crystal & symmetry & method & remark & result \\
\hline
Zr$_{3}$MgO & Cmcm & r2SCAN meta-GGA & - & plasma frequency 2.91 eV; rms Fermi velocity 3.28 ×10⁵ m/s; resistivity times mean free path 19.8 ×10⁻¹⁶ Ω m²; lowest plasma frequency 1.74 eV; highest plasma frequency 3.99 eV; resistivity times mean free path along best axis 11.3 ×10⁻¹⁶ Ω m² \\
MoMgSc & P4/nmm & r2SCAN meta-GGA & - & bulk modulus 74 GPa \\
SnV$_{8}$Hf$_{3}$ & P3m1 & r2SCAN meta-GGA & - & formation energy -0.02 eV per atom \\
U$_{2}$CeRb$_{3}$Se$_{6}$ & C2/m & r2SCAN+rVV10 & - & energy above hull 0.0 meV/atom; cohesive energy 4.68 eV/atom; density 5.75 g/cm³; formation energy with spin-orbit coupling -1.735 eV/atom \\
Al$_{4}$Cu$_{3}$PdLa$_{2}$ & P$\bar{4}$m2 & r2SCAN meta-GGA & metallic, and in good metals electrons carry most of the heat & bulk over shear modulus 2.88; longitudinal sound speed 4.70 km/s; transverse sound speed 2.29 km/s; mean sound speed 2.57 km/s; Debye temperature 287 K; minimum lattice thermal conductivity 0.73 W/(m K) \\
SnBa & Cmcm & r2SCAN meta-GGA & - & states at the Fermi level per eV per atom of its element (Ba 5d) 0.29; states at the Fermi level per eV per atom of its element (Sn 5s) 0.020; states at the Fermi level per eV per atom of its element (Sn 5p) 0.14 \\
IrAg$_{3}$Br$_{7}$ & Cm & HSE06 hybrid DFT & - & theoretical least direct gap 0.33 eV \\
Ba9Bi3N2 & P-3m1 & r2SCAN+rVV10 & - & electrons per atom (filled shells, Ba 5p) 6.0; band centre from the Fermi level (filled shells, Ba 5p) -14.70 eV; electrons per atom (filled shells, Bi 6s) 1.8; band centre from the Fermi level (filled shells, Bi 6s) -10.93 eV; electrons per atom (filled shells, Bi 6p) 4.7; band centre from the Fermi level (filled shells, Bi 6p) -2.48 eV \\
K$_{3}$As$_{2}$Br$_{9}$ & P$\bar{3}$m1 & HSE06 hybrid DFT & - & theoretical band gap 2.41 eV \\
CrMn$_{2}$O$_{5}$ & P2/c & r2SCAN+U & - & effective density of valence states at 300 K 1.5e+20 per cm³; distance to the next valence band of its spin 0.02 eV; distance to the valence top of the other spin 1.68 eV \\
Na$_2$Cu(CO$_3$)(SO$_4$) & P2$_1$/m, no. 11 & r2SCAN meta-GGA & - & site moments (Cu) 0.63 μB \\
ZrK$_{2}$F$_{6}$ & C2/c & r2SCAN meta-GGA & - & elastic constant (C11) 95.6 GPa; elastic constant (C12) 27.3 GPa; elastic constant (C13) 30.4 GPa; elastic constant (C22) 70.4 GPa; elastic constant (C23) 31.6 GPa; elastic constant (C33) 89.8 GPa \\